DFT results

Q: What does optB88-vdW give for TiTaO4 (Cmmm)?
A: The magnetic moment is 0.11 μB per atom.

Task: estimate the PBEsol result for tetragonal NiCo2Fe2 (I4mm) (+1.2% shear strain between [110] and [001]).
Answer: magnetic moment 1.83 μB per atom

Task: estimate the PBEsol result for Ba2FeMoO6 (P4/mmm) (P4/mmm order with 67% unlike pairs).
Answer: magnetic moment 0.35 μB per atom
Experimentally, Ba2FeMoO6 (double perovskite, Fm-3m) has a saturation moment per atom of 0.3 μB (polycrystal, high-field value, low temperature, SQUID magnetometry).

Q: What does r2SCAN give for Mn2OSe (R-3m) (at 15 GPa)?
A: The magnetic moment is 2.07 μB per atom.